Within r2SCAN meta-GGA, Br4 Cu1 Sr1 in I4/mcm, no. 140 is found to have a magnetic moment of 0.17 μB per atom.

Bi2 Ca1 Sn2 in R-3m, no. 166 (biaxially strained by -3% in the (10-10) plane) was studied in r2SCAN meta-GGA, where its strain normal to the (10-10) plane equals 2.185 %.

C20H8S2 in P21/c (at 6 GPa) was studied in HSE06+D3, where its longest distance from S to its first shell of neighbours equals 1.747 Å and its change in volume equals -20.85 %.

Within DFT (PBEsol), C1 Ge4 Si4 Sn1 in Cm, no. 8 (biaxially strained by +2.25% in the (100) plane) is found to have an energy relative to the unstrained cell of 10.73 meV/atom and a mean in-plane stress, positive in tension of 3.772 GPa.